{"formula": "BiGaS3", "sg": "P21/m", "xc": "HSE06 hybrid DFT", "calculated smallest valence-to-conduction band separation at the same k-point [eV]": 2.45}
{"formula": "PtSc4Ge3", "sg": "Pmm2, No. 25", "xc": "r2SCAN meta-GGA", "hyperbolic bandwidth [eV]": 0.00, "chroma √(a*² + b*²)": 6, "lightness L*": 74, "a*": 4, "b* component in CIE L*a*b* color space": 5, "minimum plasma energy over polarizations [eV]": 1.85}
{"formula": "TiHf3N2", "sg": "Amm2, No. 38", "xc": "r2SCAN meta-GGA", "volume [Å^3/atom]": 15}
{"formula": "ZnTe", "sg": "F-43m, No. 216", "xc": "HSE06 hybrid DFT", "calculated smallest valence-to-conduction band separation at the same k-point [eV]": 2.30, "calculated Eg^SOC [eV]": 1.99, "observed": "band gap = 2.3 eV (zincblende), band gap = 2.3 eV (bulk)"}
{"formula": "211 MAX phase AlZr2C", "xc": "r2SCAN meta-GGA", "enthalpy of formation [eV atom⁻¹]": -0.7}
{"formula": "SbP2O7", "sg": "P2_1/c, No. 14", "xc": "r2SCAN meta-GGA", "enthalpy of formation [eV atom⁻¹]": -2.1}
{"formula": "GaPd2Mg2", "sg": "Immm, No. 71", "xc": "r2SCAN meta-GGA", "hyperbolic bandwidth [eV]": 0.00, "chroma √(a*² + b*²)": 2, "lightness L*": 78, "a*": 2, "b* component in CIE L*a*b* color space": 1, "minimum plasma energy over polarizations [eV]": 4.86}
{"formula": "InPdY", "sg": "P-62m, No. 189", "xc": "phonons alone in r²SCAN, at 300 K", "electron mean free path λ (300 K) [nm]": 4.42, "resistivity due to phonon scattering at 300 K, calculated with the r2SCAN functional and any correction for spin-orbit interaction [uOhm cm]": 49.95}
{"formula": "TmAgSe2", "sg": "P212121", "xc": "r2SCAN meta-GGA", "G-modulus [GPa]": 25, "Young modulus [GPa]": 67}
{"formula": "Co2Fe7", "sg": "P-3m1, No. 164", "xc": "phonons alone in PBEsol, with the spins held in order, at 300 K", "electron mean free path due to electron-phonon scattering at 300 K [nm]": 29.5, "intrinsic (phonon-limited) resistivity ρ at 300 K [uOhm cm]": 5.44}
{"formula": "CaGeTe2", "sg": "R-3m, No. 166", "xc": "optB86b-vdW", "calculated smallest valence-to-conduction band separation at the same k-point [eV]": 1.55}
{"formula": "CuZr3O", "sg": "Cmcm, No. 63", "xc": "r2SCAN meta-GGA", "net spin moment [μ_B/atom]": 0.0}